Calculated properties

| crystal | symmetry | system | method | remark | result | experimental value |
|---|---|---|---|---|---|---|
| Hg3SbI3 | Pm | - | r2SCAN | - | mean Sb-site bond distance (CN = 4) 2.714 Å | - |
| C30H36Br2N2O4 | P-1 | at 0.5 GPa | HSE06+D3(BJ) | doubtful | hole effective mass (harmonic mean over directions) 2.466 mₑ | - |
| K2Fe2AlGaH12 | C2 | +3% biaxial strain in the (001) plane, other dimensions held | HSE06 | - | theoretical minimum vertical band gap 3.484 eV | - |
| platinum palladium antimonide PtPdSb4 | Fd-3m | - | OFR2 | doubtful: it includes the strain energy of another functional's geometry | formation energy per atom -0.24 eV/atom | - |
| Ca-Zn-Pb compound Ca4ZnPb2 | R-3m | - | PET-MAD-S 1.6 (machine-learned potential) | - | C44 23.50 GPa; Hill-averaged Poisson ratio 0.196; longitudinal wave velocity of the polycrystalline aggregate 3.639 km s⁻¹; vt (polycrystal) 2.239 km s⁻¹; Debye temperature derived from elastic moduli 233.7 K | - |
| indium sulfide InS | Pnnm | +1.12% shear strain between [010] and [100] | r2SCAN | - | mean NN distance 2.525 Å; distance from sulfur to the closest atom in its first coordination shell 2.523 Å; longest S–neighbour distance in the first coordination sphere 2.561 Å | - |
| 2H-NbS2 | P63/mmc | - | rMS-RPBEl | doubtful: it includes the strain energy of another functional's geometry | formation energy per atom -0.94 eV/atom | NbS2 (phase not stated): formation enthalpy -356 kJ/mol (298.15 K) |
| C3S8 | P-1 | at 1 GPa | r²SCAN+D3(BJ) | without LO-TO splitting | highest-frequency Γ mode without LO–TO splitting 1446 cm^-1 | - |
| WSeTe | P-1 | P-1 order | rev-vdW-DF2 | doubtful: two programs disagree under rev-vdW-DF2 | total energy with respect to the C2/m-ordered phase 45.31 meV per atom | - |
| Ti3SiGe | Cmcm | - | PBEsol | - | lowest optical-branch frequency at the BZ center (negative for an imaginary mode) 75.25 cm^-1 | - |
| AuCu2Mg | I-4m2 | - | r²SCAN+SOC | - | formation energy per atom -0.22 eV/atom | - |
| Ta-Nb-Mo compound Ta2NbMo3 | R-3m | on the lattice of Hf2NbMo3 | r2SCAN | - | bulk modulus B0 182 GPa | - |